First-principles data

At the DFT-r2SCAN level, KZnBe₃AsTe₃ [P3m1] shows an E_form of -0.50 eV per atom.

At the DFT-PBEsol level, Ru₂PS₃ [P2₁] shows a shear modulus of 64 GPa and an elastic modulus of 174 GPa.

At the DFT-r2SCAN level, CaScGaSiO₆ [P2₁/c] shows an E_form of -3.14 eV per atom.

According to r2SCAN+rVV10, rucklidgeite (PbBi2Te4) [R-3m] has a magnetic moment of 0.00 μ_B/atom.

At the DFT-r2SCAN level, Os₂Ga₅Si [Cmm2] shows a shear modulus of 75 GPa and an elastic modulus of 190 GPa.

According to DFT-PBEsol, the Ta₄RePt₂ (0 0 1) surface [I4/mmm] has a surface energy σ of 2.25 J/m2.

At the DFT-r2SCAN level, Ta₆NiOs [Pm-3] shows a magnetic moment of 0.00 μ_B/atom.

According to r2SCAN+rVV10, HgGeF₆ [R-3] has a magnetic moment of 0.00 μ_B/atom.

According to G₀W₀@r2SCAN, Ga6SbIO14F2 [Imm2] has a calculated G₀W₀ gap of 2.62 eV.

According to DFT-r2SCAN, SrCaLaCu₂ZnSi₃ [Ama2] has a volume per atom of 21.7 Å³ per atom.

According to DFT-PBEsol, the BaCoGa₆ (1 0 1) surface [P4/mmm] (NSP calculation) has a work function Φ of 3.03 eV.

At the DFT-r2SCAN level, Rb₃MnRh₂Sn₄O₁₄ [P-1] (remark: the magnetic order is undecided) shows a magnetic moment of 0.17 μ_B/atom.

At the DFT-r2SCAN level, Hg₃ZnS₄ [I-42m] shows a volume per atom of 24.2 Å³ per atom.

According to DFT-r2SCAN, the (230) surface of Ta3Be2Si [Pnma] has a surface energy σ of 2.89 J/m2.

According to G₀W₀@r2SCAN (with r2SCAN's spin-orbit coupling added), Na₂BaHgTe₂ [P-3m1] has a calculated lowest direct G₀W₀ quasiparticle gap including SOC of 2.09 eV and a calculated energy difference between the lowest direct and fundamental quasiparticle gaps (G₀W₀ including spin–orbit coupling) of 0.00 eV.

At the DFT-r2SCAN level, RbSc3O5 [Pnma] shows a mass density of 3.97 g/cm^3 and an atomization energy per atom of 6.47 eV per atom.

According to DFT-r2SCAN, the Hf₄SiN₃ (10-12) surface [P6₃/mmc] has a surface energy σ of 2.07 J/m2.

At the DD-RSH-CAM level, double perovskite Ba₂DyTaO₆ [I4/m] (remark: 4f levels left out) shows a calculated smallest vertical gap relative to the band gap E_g, both from DD-RSH-CAM of 0.00 eV.

According to DFT-PBEsol, the Rh₂WO₆ (2-1-12) surface [P-31m] has a work function Φ of 5.62 eV.

According to a search for hops corrected in HSE06 (with a learned potential, which alone relaxed some or all structures), wurtzite CdTe [P63mc] (ion: Cd, by: vacancy, directions: 1) has an E_m(V_Cd) along the lowest-barrier path (HSE06) of 1.02 eV.

At the RPBE level, the KCa₂Y₂ZrSb₂Te₂Br (0 0 1) surface [P4/nmm] (slab: large) (remark: relaxed again to a volume 14% larger than its try's) shows a RPBE-calculated adsorption energy E_ads for OH of 0.68 eV, a RPBE-calculated adsorption energy E_ads for OOH of 3.68 eV and a DFT-RPBE adsorption energy of OH relative to that of OOH of -3 eV.

According to DFT-r2SCAN, Hg₂Ga₂S₅ [C2] has a mass density of 5.48 g/cm^3, an energy relative to the most stable decomposition products of 15 meV per atom and an atomization energy per atom of 2.92 eV per atom.

At the r2SCAN+U level, CuMg₂₈MnO₃₂ [P4/mmm] shows a shear modulus of 121 GPa and an elastic modulus of 290 GPa.

According to r2SCAN+rVV10, the (211) surface of Na2CdTe2 [Ibam] has a surface energy σ of 0.37 J/m2.